PBEsol on rescaled r2SCAN geometries gives the C-F pair, with C interstitial and F substituting off-center for Ru, in Ru in P63/mmc (96-site supercell) (remark: not checked against measurements; may include binding to the vacancy beside F; the interaction reaches far, so further shells and periodic images may matter; only an order of magnitude, with no vibrational entropy) a log₁₀ Keq for the pairing reaction X + Y ⇌ XY at 100 °C (dilute limit, concentrations normalized per host atom) of 12.1 and a log₁₀ Keq for the pairing reaction X + Y ⇌ XY at 400 °C (dilute limit, concentrations normalized per host atom) of 6.9.